{"formula": "B₂NP", "sg": "R3m", "case": "(0001)-plane biaxial strain: +1.5%", "xc": "SOGGA", "ΔE vs. the undeformed cell [meV atom⁻¹]": 5.712, "average in-plane stress (tensile positive) [GPa]": 7.289}
{"formula": "yttrium nickel antimonide (YNiSb)", "sg": "F4̄3m", "case": "(001)-plane biaxial strain: -2.4%", "xc": "GGA-PBEsol", "ΔE vs. the undeformed cell [meV atom⁻¹]": 18.75, "average in-plane stress (tensile positive) [GPa]": -6.285}